Computed values

Calculations on Ir$_{3}$Si$_{4}$ (R-3m, no. 166) with GGA-PBEsol yield a computed energy band gap of 0.00 eV. Calculations on Cu$_{2}$Mg$_{4}$OS$_{5}$ (C2/m, no. 12) with SevenNet-0 (machine-learned potential) yield an average volume per atom of 16.7 A^3/atom. Calculations on CuPd$_{2}$Zr$_{3}$ (Cmmm, no. 65) with GGA-PBEsol yield a ΔH$_{f}$ of -0.44 eV/atom. Calculations on Li$_{2}$NiO$_{2}$ (P-3m1, no. 164) (spins parallel) with PBEsol+U yield a net spin moment of 0.40 Bohr magnetons per atom. With HSEsol, we obtain for AlSSbZn (R3m, no. 160) a computed energy band gap of 0.53 eV. With r2SCAN meta-GGA, we obtain for As$_{3}$Ga$_{4}$InP$_{2}$ (Imm2, no. 44) (-4.5% biaxial strain in the (001) plane) an average volume per atom of 21.6 A^3/atom. With RPA@r2SCAN, we obtain for AgCuPdSn (Pmmm, no. 47) a ΔH$_{f}$ of -0.20 eV/atom. Calculations on La2GeBr2 (R-3m) with rVV10 (remark: without LO-TO splitting) yield a highest-frequency Γ mode without LO–TO splitting of 177 cm^-1. Calculations on C3H3IO2 (Cmce) (at 0.5 GPa) with HSE06+D3(BJ) yield a computed minimum direct band gap of 3.640 eV. With GGA-PBEsol, we obtain for AuBaMg (P-62m, no. 189) (+3% uniaxial strain along [11-20]) (remark: doubtful: the cells may differ in a second way, such as a distortion that only some of them made, so their differences needn't come from the stated change) an electronic density of states near the Fermi level (within about 0.2 eV) of 0.755 states/eV per atom. Calculations on Al$_{4}$O$_{12}$Ti$_{2}$Zr (R-3, no. 148) (+3% uniaxial strain along [11-20]) with r2SCAN meta-GGA yield a cell length c of 26.79 Å, a density ρ of 4.301 g cm⁻³, a mean NN distance of 1.877 Å, a shortest center-to-vertex distance in the Zr coordination polyhedron of 2.113 Å, a maximum first-shell bond length around zirconium of 2.129 Å and an average transverse strain of -0.847 %. With PBEsol+SOC, we obtain for FeS (P-6m2) (at 12 GPa) (remark: not the ground state) a net spin moment of 0.93 Bohr magnetons per atom.